Computed values

Q: What does HSE06 (relaxed in HSE06) + transition-state theory with r2SCAN prefactors give for H interstitial in amorphous Ga-Zn-O (Ga:Zn = 2:1) (averaged over sites) (remark: a learned potential made the glass; not checked against measurements; in r2SCAN it would probably ionise first at some sites)?
A: The order of magnitude (log10) of the per-second rate of the lowest-barrier H hop among the metals at 100 °C, charge state -1 is 1.7, the order of magnitude (log10) of the per-second rate of the lowest-barrier H hop among the metals at 250 °C, charge state -1 is 4.9 and the order of magnitude (log10) of the per-second rate of the lowest-barrier H hop among the metals at 400 °C, charge state -1 is 6.7.

Task: estimate the HISS + transition-state theory with r2SCAN prefactors result for a V_O+2H complex in a-InGaO (In:Ga = 2:1) (averaged over sites) (remark: a learned potential made the glass; not checked against measurements; only 4 of 8 sites gave a value; in r2SCAN it would probably ionise first at some sites).
Answer: log10 of the lowest-barrier reaction rate (per second) from two H on metals to one H on metal and a hydroxyl at 100 °C in charge state 0 -5.6, log10 of the lowest-barrier reaction rate (per second) from two H on metals to one H on metal and a hydroxyl at 250 °C in charge state 0 -0.2 and log10 of the lowest-barrier reaction rate (per second) from two H on metals to one H on metal and a hydroxyl at 400 °C in charge state 0 2.8

Q: What does HISS + transition-state theory with r2SCAN prefactors give for molecular H2 at an interstitial site in a-InGaZnO4 with a reduced density of 5.53 g/cm³ (mean over near-void sites) (remark: a learned potential made the glass; not checked against measurements)?
A: The log10 of the lowest-barrier hop rate per second, H2 → H on metal + hydroxyl, charge 0, 100 °C is 1.9, the log10 of the lowest-barrier hop rate per second, H2 → H on metal + hydroxyl, charge 0, 250 °C is 4.6 and the log10 of the lowest-barrier hop rate per second, H2 → H on metal + hydroxyl, charge 0, 400 °C is 6.1.

Q: What does HSE06 (relaxed in HSE06) + transition-state theory with r2SCAN prefactors give for a doubly H-occupied O vacancy in amorphous indium gallium zinc oxide (In:Ga:Zn = 3:2:1) (averaged over sites) (remark: a learned potential made the glass; not checked against measurements; in r2SCAN it would probably ionise first at some sites)?
A: The order of magnitude (log10) of the per-second rate of the lowest-barrier H hop among the metals at 100 °C, charge state 0 is 1.5, the order of magnitude (log10) of the per-second rate of the lowest-barrier H hop among the metals at 250 °C, charge state 0 is 4.7 and the order of magnitude (log10) of the per-second rate of the lowest-barrier H hop among the metals at 400 °C, charge state 0 is 6.4.